DFT results

| Formula | Space group | System | Theory | Result |
|---|---|---|---|---|
| W2B | I4/mcm | - | AM05 | DOS near E_F (about ±0.2 eV) 0.577 states/eV per atom |
| Pd₅SnAs (palladium tin arsenide) | P4/mmm, tetragonal | - | HISS | DOS near E_F (about ±0.2 eV) 0.372 states/eV per atom |
| Ca₂Pd₃Si (calcium palladium silicide) | R3̄m, rhombohedral | - | r2SCAN | DOS near E_F (about ±0.2 eV) 0.275 states/eV per atom |
| Ge₂SSeTe₂ | Pm, monoclinic | - | rSCAN | DOS near E_F (about ±0.2 eV) 0.055 states/eV per atom |
| Ti-Pt-Al compound TiPt₄Al | Cmmm, orthorhombic | - | r2SCAN | DOS near E_F (about ±0.2 eV) 0.408 states/eV per atom |
| Zr-Ni-In compound ZrNi₂In | Fm3̄m, cubic | using the TiNi₂In cell parameters | LDA | DOS near E_F (about ±0.2 eV) 0.754 states/eV per atom; average electron speed at the Fermi level 3.474 10⁵ m/s; highest spin moment of any atom 0.000 Bohr magnetons |
| TaGe (tantalum germanide) | Fm3̄m, cubic | - | r2SCAN-L | DOS near E_F (about ±0.2 eV) 0.623 states/eV per atom; average electron speed at the Fermi level 5.821 10⁵ m/s |
| Sn₂PbSi (tin lead silicide) | I4̄2d, tetragonal | - | AM05 | DOS near E_F (about ±0.2 eV) 0.078 states/eV per atom |
| Pb₂CdSnTe₄ (lead cadmium tin telluride) | P4mm, tetragonal | - | HSE06 | DOS near E_F (about ±0.2 eV) 0.043 states/eV per atom |
| Ca-Pd compound Ca₄Pd | Pm3̄m, cubic | - | SCAN+rVV10 | DOS near E_F (about ±0.2 eV) 0.660 states/eV per atom |
| Ti-W-Ru compound TiWRu₆ | P4/mmm, tetragonal | - | LDA | DOS near E_F (about ±0.2 eV) 1.168 states/eV per atom |
| Ta₃B₄ (tantalum boride) | Immm, orthorhombic | - | LAK | DOS near E_F (about ±0.2 eV) 0.248 states/eV per atom |
| ordered Mo₀.₃₇₅W₀.₆₂₅ | Pmm2, orthorhombic | - | PBEsol | DOS near E_F (about ±0.2 eV) 0.399 states/eV per atom; G_VRH 129.3 GPa; VRH Young's modulus 339.3 GPa; Poisson's ratio (Hill) 0.312; longitudinal sound speed in the polycrystalline material 5.465 km/s; transverse sound velocity v_t of the polycrystalline aggregate 2.856 km/s |
| YPt₂NiB (yttrium platinum nickel boride) | P4/mmm, tetragonal | - | HSE06 | DOS near E_F (about ±0.2 eV) 0.437 states/eV per atom |
| Nb5Ru | P4/mmm | - | HSE06 | DOS near E_F (about ±0.2 eV) 0.677 states/eV per atom |
| Sc-Pd-Ni compound Sc₃Pd₂Ni | P4/mmm, tetragonal | - | HSE03 | DOS near E_F (about ±0.2 eV) 0.525 states/eV per atom |